Formula & Functional & Remark & log10 of the thermal desorption rate constant k$_{des}$ in s⁻¹ at 200 °C & log10 of the thermal desorption rate constant k$_{des}$ in s⁻¹ at 300 °C & log10 of the thermal desorption rate constant k$_{des}$ in s⁻¹ at 400 °C \\
\hline
CH$_{3}$I adsorbed on θ-CuAl$_{2}$(101) (Al/Cu-terminated) & detailed balance with unit sticking on rev-vdW-DF2 & this method missed its lab check on binding energies & 10.6 & 11.2 & 11.6 \\